adsorbate-free Ir(111), surface Ir atom (bonded to 9 Ir, and to Cl of the adsorbate; level with the adsorbate-free surface's top heavy atom; one of 4 alike) beside the adsorbed product of the step BCl3 → BCl2* + Cl*, areal coverage of 0.98 per square nanometer by r2SCAN on r2SCAN+rVV10 geometries (remark: the product may have lower forms) => ground-state QTAIM charge of Ir 0.05 e, q_Bader(Ir) with the core hole (hole charge included) -0.10 e, range of initial-state Ir 4f7/2 core-level shifts among like atoms (max − min) 0.14 eV